Calculations on the reaction Ru(dmpd)2* → Ru(CH3C(CH)CHC(CH2)CH3)(dmpd)* + H* on Ru(0001) precovered with 7.5 NH per nm² (1.59 nm² cell, dmpd: 2,4-dimethylpentadienyl) with r2SCAN+rVV10//rev-vdW-DF2 (remark: the same calculation in rev-vdW-DF2 missed its lab check on clean surfaces' barriers; the barrier may be too high, as the path starts above the reactants' lowest state) yield an activation barrier from the adsorbed reactant of 0.38 eV and an energy of the transition state relative to the gas-phase reactant of -0.15 eV.
Calculations on the dissociation step N₂(a) → 2 N(a) over Mo(110) with an adlayer of 5.3 CN per nm² (1.12 nm² surface supercell) with r2SCAN+rVV10//rev-vdW-DF2 (remark: the same calculation in rev-vdW-DF2 missed its lab check on clean surfaces' barriers; the layer rearranges into a higher form than its reference, and a lower one may exist) yield an activation barrier from the adsorbed reactant of 0.89 eV, a reverse activation barrier from the separately adsorbed products of 2.92 eV and an energy of the transition state less that on the clean surface, both relative to the gas of 1.10 eV.